We ran DFT-PBEsol on a neutral Ag-site vacancy in cubic Ag1 Sn2 (space group No. 225) (24 atoms per supercell) and found that its density of states within about 0.4 eV of the Fermi energy is 0.520 states/eV per atom.